First-principles data

crystal; system; method; remark; reaction energy (each species adsorbed separately) [eV]
transfer of one oxygen atom from HCOOH* to the surface, leaving CHOH*, on Ru(0001) initially covered with 1.3 Cp rings/nm²; slab cell with a surface area of 1.59 nm²; optB88-vdW//rev-vdW-DF2; "not checked against measurements; an adsorbed state may be short-lived"; -0.54